{"compound": "the transition state of the gas-phase protolysis WF6 + (CH3)3CNH2 → W((CH3)3CNH)F5 + HF", "system": "singlet path", "method": "ωB97X-D3(BJ)", "H-F distance (forming bond) [Å]": 1.02, "H–F Mayer bond order (forming bond)": 0.72}
{"compound": "interstitial O in a-InGaZnO4 at a reduced density of 4.75 g/cm³", "system": "site relaxing to an O–O peroxide dimer in the 0 charge state, with neighbors Ga at 1.91 Å and Zn at 2.03 Å on one end, Ga at 1.89 Å and Zn at 2.20 Å on the other", "method": "HSE06 (relaxed in HSE06)", "remark": "a learned potential made the glass; not checked against measurements, and a related check on crystals missed; one site in one model; a lower form of another sort isn't counted", "effective correlation energy U_eff [eV]": -0.91}
{"compound": "CO⁺ + Ru(C2H4)(CO)3 + 2e⁻ fragmentation channel of gas-phase Ru(C2H4)(CO)4 under electron impact", "method": "PBE0-D3(BJ)//ωB97X-D3(BJ)", "remark": "not checked against measurements", "0 K thermochemical limit for the reaction [eV]": 15.47}
{"compound": "gas-phase reaction MoF6 → MoF5 + F", "method": "a collision-limit estimate on ωB97M-V//PBE0-D3(BJ) with Lindemann falloff", "remark": "not checked against measurements", "log₁₀ kub (s⁻¹), upper bound at T = 300 °C and p(N2) = 100 Pa": -12.8}
{"compound": "second transition state in the aqueous cleavage of the B-O bond of B(OH)2-OSi(OH)3 (a cluster model of borosilicate glass) by water (helped by NH4⁺)", "system": "3 further explicit waters, etchant at 1 mol/L, associative path; at this point: H transfer", "method": "ωB97M-V/SMD//B3LYP-D4", "B–O(leaving group) Wiberg bond index": 0.74, "intrinsic atomic orbital (IAO) charge on the B center [e]": 0.89, "intrinsic atomic orbital (IAO) charge of the departing oxygen [e]": -0.90}
{"compound": "amorphous In-Ga-Zn-O (In:Ga:Zn = 1:3:6)", "system": "Ga atom (bonded to 4 O; 3.88 Å from the defect) at an O vacancy (charge +2; the missing O was bonded to 1 In and 3 Zn; nearest metals Zn at 2.2 Å, In at 2.4 Å, Zn at 2.8 Å, Ga at 3.0 Å and Zn at 3.0 Å)", "method": "r2SCAN", "remark": "not checked against measurements; a learned potential made the glass; without the cell's charged background, about 0.2 eV higher per unit of positive charge; with the core hole its sign may differ", "ΔEB(Ga 1s, initial state) with respect to the pristine-film Ga average [eV]": 0.27, "Ga 1s binding energy shift in the initial-state approximation, relative to the same atom without the defect [eV]": 0.39}
{"compound": "clean (110) facet of Mo", "system": "tetrakis(dimethylamido)molybdenum adsorbed on a full inhibitor layer of aniline (bound by aniline → C6H6N* + ½ H2; 2.6 per nm²), 1.54 nm² supercell", "method": "transition-state theory on optB88-vdW//r²SCAN+rVV10", "remark": "not checked against measurements; with estimated vibrations", "activation energy of non-dissociative desorption at 250 °C (Arrhenius) [eV]": 0.78, "base-10 logarithm of the rate constant for desorption of the intact molecule in s⁻¹ at 150 °C": 9.3, "base-10 logarithm of the rate constant for desorption of the intact molecule in s⁻¹ at 250 °C": 11.1, "base-10 logarithm of the rate constant for desorption of the intact molecule in s⁻¹ at 350 °C": 12.3}
{"compound": "cubic magnesium monoxide", "space_group": "Fm-3m, no. 225", "system": "sheared along [100] on (001), cell otherwise free to relax", "method": "PBEsol", "Cauchy shear stress at 1.4% shear strain [GPa]": 2.04, "Cauchy shear stress at 3.5% shear strain [GPa]": 5.10, "Cauchy shear stress at 7% shear strain [GPa]": 10.1, "Cauchy shear stress at 10.5% shear strain [GPa]": 15.0, "Cauchy shear stress at 14% shear strain [GPa]": 19.6, "Cauchy shear stress at 17.5% shear strain [GPa]": 23.6}
{"compound": "amorphous In-Ga-Zn oxide (In:Ga:Zn = 5:1:6)", "system": "In atom (bonded to 7 O at 2.13 to 2.56 Å), defect-free, quenched sample 1", "method": "r²SCAN with semicore states", "remark": "such values missed their lab check, which had only other elements; a learned potential made the glass", "indium-115 quadrupolar coupling C_Q [MHz]": 267}
{"compound": "the gas-phase reaction Hf(NEt2)4 + H2S → Hf(NEt2)3(SH) + HNEt2", "method": "PBE0-D3(BJ)", "modulus of the imaginary harmonic frequency of the transition structure [cm^-1]": 466, "breaking S-H bond length in the transition state [Å]": 1.510, "breaking Hf-N bond length in the transition state [Å]": 2.141, "forming N-H bond length in the transition state [Å]": 1.492, "forming Hf-S bond length in the transition state [Å]": 3.265}
{"compound": "gaseous IrMeCl", "system": "name: chloro(methyl)iridium", "method": "binary-encounter-Bethe (BEB) theory on Hartree-Fock orbitals with an ωB97M-V threshold", "remark": "not checked against measurements; its ionization threshold is unsure; Hartree-Fock's electronic state may differ from DFT's; a ground state's spin is unsure", "peak electron-impact total ionization cross section (TICS) [Å²]": 12.0, "electron energy at the peak of the ionisation cross section [eV]": 73}
{"compound": "the reaction SiH* → H* + Si* on Ni/Si-terminated NiSi(010) (axes b < a < c)", "method": "rev-vdW-DF2", "Si-H bond length in the transition state (breaking bond) [Å]": 1.96, "absolute value of the transition-state imaginary frequency, frozen slab [cm^-1]": 67, "Bader charge on the adsorbate in the transition state (net) [e]": -0.27, "ZPE correction to the forward barrier [eV]": -0.03}
{"compound": "intact Hf–O bond near the amorphous HfO2/amorphous InGaZn4O7 interface", "system": "0.9 Å into the amorphous HfO2 from interface 1, total charge 0, reaction: Hf-O + H2 → Hf-H + H-O", "method": "r2SCAN", "remark": "one path at one site in one model; an end point may not be fully relaxed; the path dips below its start; not checked against measurements", "energy of reaction (final minus initial state) [eV]": -0.02}
{"compound": "beta-triboron silicide", "method": "r²SCAN+rVV10//rev-vdW-DF2", "remark": "not checked against measurements", "enthalpy of formation [eV/atom]": -0.04}
{"compound": "diamond cubic Si", "space_group": "Fd-3m", "system": "Sb on Si's site next to Zn on Si's site, charge 0, spin 1/2, about Cs symmetry, nucleus: Si with 4 Si at 2.36 to 2.37 Å, 3.81 Å from the atom with the most spin, mean of 2 alike", "method": "r²SCAN on HSE06 geometries", "remark": "probably depends on the cell's size; the isotropic part lacks core polarization", "isotropic part of the ²⁹Si hyperfine tensor [MHz]": -12.5, "anisotropic part b of the silicon-29 hyperfine interaction (where A∥ = a + 2b) [MHz]": -3.96}
{"compound": "Al(CH3)2Cl(ads) on Rh(111)", "method": "r²SCAN+rVV10//rev-vdW-DF2", "remark": "the same calculation in rev-vdW-DF2 missed its lab check on binding energies; some starts fell apart, so it may be short-lived; the slab's lower magnetic state isn't used", "G_ads (harmonic), 10 Pa, 200 °C [eV]": -1.06, "G_ads (harmonic), 10 Pa, 300 °C [eV]": -0.78, "G_ads (harmonic), 10 Pa, 400 °C [eV]": -0.51}
{"compound": "hydroxylated (-111) surface of monoclinic ZrO2, with 4.5 bridging OH groups per nm²", "system": "full inhibitor layer of trimethoxy(propyl)silane (bound by Si(nPr)(OMe)3 + H* → SiC5H13O2* + CH4O), A = 1.33 nm², θ = 2.3 molecules nm⁻²", "method": "ωB97M-V//r²SCAN+rVV10", "remark": "r2SCAN+rVV10 missed its lab check on layers' densities and losses; sensitive to the site", "mean ΔEr per molecule [eV]": -1.96, "energy change on re-adsorption of the most loosely bound inhibitor molecule [eV]": -2.12}
{"compound": "w-Al0.75Sc0.25N:La with La at 8.33% of cation sites", "system": "film orientation (0001), +1% biaxial strain, single quasi-random Al32Sc12La4N48 supercell, mono-domain", "method": "r²SCAN+rVV10", "clamped-ion piezoelectric constant e33 [C m⁻²]": -0.50, "e33, ionic part [C m⁻²]": 2.98, "frozen-ion elastic constant C33 [GPa]": 351}
{"compound": "Mg-decorated Σ5 (210)[001] symmetric tilt GB in face-centred cubic Cu", "system": "replacing Cu, 3.5 solute atoms per nm²", "method": "LAK + Landauer transport", "remark": "the same calculation in r2SCAN missed its lab check on pure metals' clean boundaries; may not be converged", "added area-specific resistance vs. the undoped boundary [fΩ m²]": 0.038, "specific resistance [fΩ m²]": 0.183, "mean electron reflection probability [%]": 17.4, "Landauer–Büttiker conductance per unit area [×10¹⁵ S/m²]": 0.9536}
{"compound": "Pca2₁ Hf0.5Zr0.5O2 with 6.25% Ge on the cation sites", "system": "single-domain (001) epitaxial film at 0% in-plane biaxial strain, single Hf15Zr15Ge2O64 SQS, 1 ∥ long axis, 3 ∥ polarization defined relative to the fluorite phase", "method": "PBEsol", "remark": "not checked against measurements", "piezoelectric stress constant e33 [C m⁻²]": -1.66, "piezoelectric stress constant e31 [C m⁻²]": -2.30, "piezoelectric stress constant e32 [C m⁻²]": -1.79, "piezoelectric stress constant e15 [C m⁻²]": -0.42, "piezoelectric stress constant e24 [C m⁻²]": 0.81}
{"compound": "isolated Cu adatom on Ta(110) whose top layer contains Mo at a fraction of 1/4", "method": "r²SCAN+rVV10", "remark": "the program warned about an electronic state; the added element's arrangement is assumed", "nearest-neighbor Mo distance at the lowest-energy site [Å]": 2.52, "height above the topmost atom of the clean surface at the most stable adsorption site [Å]": 1.83, "Bader charge q in the most favorable site [e]": -0.40, "adatom spin moment magnitude (Hirshfeld) at the preferred adsorption site [μ_B]": 0.00}
{"compound": "Ce-doped monoclinic Hf0.5Zr0.5O2 (P21/c) with 12.5% of cation sites substituted", "system": "-2% biaxial strain relative to the polar phase's (001) plane, lowest-energy orientation for this phase, one Hf14Zr14Ce4O64 SQS cell", "method": "r²SCAN+rVV10", "remark": "the monoclinic phase is strongly distorted", "average Z*_Born(Ce) [e]": 5.46, "average Z*_Born(Hf) [e]": 5.27, "average Z*_Born(Zr) [e]": 5.35, "average Z*_Born(O) [e]": -2.66}
{"compound": "an O vacancy with added N near the interface of amorphous Al2O3 on amorphous InGa3Zn2O8", "system": "0.3 Å into the amorphous InGa3Zn2O8 from interface 1", "method": "HSE06", "remark": "one site in one model; includes a wider rearrangement of the stack; a lower structure may be missing; a nearby site is lower; a lower state of another sort isn't counted; not checked against measurements", "defect passivation energy, N2 molecule reference, mid-gap Fermi level of amorphous InGa3Zn2O8 (negative = energy released) [eV]": 2.28, "passivation energy relative to NH3 less 3/2 H2, EF at midgap of amorphous InGa3Zn2O8 (negative if exothermic) [eV]": 3.39}
{"compound": "pseudomorphic Au film on W(100)", "method": "r²SCAN+rVV10", "remark": "this method missed its lab check on wetting; the slab's magnetism may be an artefact", "wetting energy per atom for monolayer 1 (relative to unstrained bulk metal, negative if wetting is favorable) [eV]": -0.92, "incremental formation energy per atom of layer 2 vs. unstrained bulk metal [eV]": -0.08, "incremental formation energy per atom of layer 3 vs. unstrained bulk metal [eV]": 0.01, "change in surface energy on adding the first monolayer, relative to the bulk metal [J/m^2]": -1.48, "per-atom atomization energy of the first adsorbed monolayer, to free atoms and the bare substrate [eV]": 4.74, "overlayer-to-subsurface energy difference per atom, E_sub − E_surf, for the first ML capped by one substrate layer [eV]": 2.92}
{"compound": "the gas-phase dissociation Ge(OH)(Me-amd)⁻ (rearranged) → Ge(Me-amd)⁻ (rearranged) + OH", "system": "Me-amd: N,N'-dimethylacetamidinato", "method": "ωB97M-V//ωB97X-D3(BJ)", "remark": "not checked against measurements", "dissociation energy D_0 [eV]": 4.20}
{"compound": "gas-phase reaction Zn(acac)2 + HF → ZnF(acac) + Hacac", "system": "acac: acetylacetonato", "method": "transition-state theory on CCSD(T)//PBE0-D3(BJ)", "remark": "not checked against measurements; the saddle lies below the separated products; the barrier from the reactants' complex may be much higher", "log10 of the pseudo-first-order rate coefficient (s⁻¹) at 200 °C under 100 Pa of the co-reactant": 1.6, "log10 of the pseudo-first-order rate coefficient (s⁻¹) at 300 °C under 100 Pa of the co-reactant": 2.1, "log10 of the pseudo-first-order rate coefficient (s⁻¹) at 400 °C under 100 Pa of the co-reactant": 2.2}
{"compound": "C-type yttrium sesquioxide", "system": "defect pair of interstitial H and F replacing O, ground-state configuration in each charge state", "method": "HSE06", "remark": "the pair may not be bound; not checked against measurements", "(0/2+) thermodynamic transition level above the valence band edge [eV]": 3.16, "dε(+2/0)/dP, referenced to the VBM [meV/GPa]": -3, "pressure coefficient of the depth of the (+2/0) charge transition level below the conduction band edge [meV/GPa]": 32}
{"compound": "HCl* → Cl* + H* on Ru/Si-terminated CsCl-type RuSi(110)", "method": "optB88-vdW//rev-vdW-DF2", "remark": "the same calculation in rev-vdW-DF2 missed its lab check", "activation barrier relative to the adsorbed reactant [eV]": 0.08, "ETS relative to the gas-phase reactant [eV]": -0.17}
{"compound": "hexagonal cobalt metal", "space_group": "P6_3/mmc, no. 194", "system": "brittle cleavage along a (0001) sheet of Y solutes occupying Co lattice sites, 4.78 Y atoms/nm² (1 per 4 primitive surface cells), charge-neutral supercell, cleaved between atomic layers 1.98 Å apart", "method": "PBEsol", "largest magnetic moment on any atom after rigid separation by 2.2 Å [μ_B]": 1.83, "largest local moment μ_max in the unrelaxed, widely separated halves [μ_B]": 1.83}
{"compound": "glassy TiO2", "system": "one H2O molecule, at the minimum-energy site of one simulation cell, centre 2.39 Å from the closest atom of the guest-free glass, closest contact H···O = 1.56 Å", "method": "r²SCAN+rVV10", "remark": "not checked against measurements; a learned potential made the glass; for the intact gas, which may also react with the glass", "solution energy (relative to the free gas, negative if bound) [eV]": -0.79, "zero-point energy correction to the solution energy [eV]": 0.12}
{"compound": "gaseous AlCl2(NMe3)", "system": "name: dichloro(trimethylamine)aluminium", "method": "binary-encounter-Bethe (BEB) theory on Hartree-Fock orbitals with an ωB97M-V threshold", "remark": "not checked against measurements", "total electron-impact ionization cross section Q_ion(50 eV) [Å²]": 18.3, "total electron-impact ionization cross section Q_ion(70 eV) [Å²]": 19.2, "total electron-impact ionization cross section Q_ion(100 eV) [Å²]": 18.5, "total electron-impact ionization cross section Q_ion(200 eV) [Å²]": 14.4, "total electron-impact ionization cross section Q_ion(500 eV) [Å²]": 8.29, "total electron-impact ionization cross section Q_ion(1000 eV) [Å²]": 4.99}
{"compound": "HfO2(-111) (monoclinic, fluorinated surface, 18.3 F/nm²)", "system": "reaction Hf* + 4 F* + HNMe2(g) → Hf vacancy + HfF3(NMe2)(g) + HF(g) at a top Hf atom (originally bonded to already come out onto the surface, 6.3 Å from its site, and has 6 F), on a reconstructed surface, cell area 1.31 nm²", "method": "rev-vdW-DF2//r²SCAN+rVV10", "remark": "r2SCAN+rVV10 missed its lab check on which materials etch; the surface has many rebuilt forms, and lower ones may exist; the surface is metastable, as it has a lower form", "net reaction energy per atom removed [eV]": 3.30}